Simulation summary

formula, symmetry, system, method, result
K2CaC2O6, R-3m, -0.5% biaxial strain in the (0001) plane, PBE, energy relative to the unstrained structure 0.362 meV atom⁻¹; direction-averaged in-plane stress σ_ip (positive for tension) -0.600 GPa
strontium zirconate, "Imma, no. 74", -, HSE06@PBE, calculated bandgap 5.52 eV
Li2TaNbO6, "C2, no. 5", -0.75% biaxial strain in the (001) plane, PBE, direction-averaged hole mass m_h (harmonic mean) 1.549 mₑ; energy relative to the unstrained structure 1.302 meV atom⁻¹; direction-averaged in-plane stress σ_ip (positive for tension) -1.807 GPa
Sn2Ge2SeSTe2, "Pm, no. 6", +3% biaxial strain in the (001) plane, r2SCAN+rVV10, direction-averaged in-plane stress σ_ip (positive for tension) 1.296 GPa
NaLiSe2, "P-6m2, no. 187", -, PET-OMat-S (machine-learned potential), heat of formation -0.84 eV atom⁻¹
Ge3C, "P3m1, no. 156", -, PET-OMAD-S (machine-learned potential), lowest Γ-point phonon frequency excluding acoustic modes (imaginary reported as negative) 32.02 1/cm
manganese aluminum boride MAB phase, "Cmmm, no. 65", -, PBEsol, heat of formation -0.54 eV atom⁻¹
Cd4HgSe5, P63mc, -, r2SCAN, mean atomic volume 29.1 Å3/atom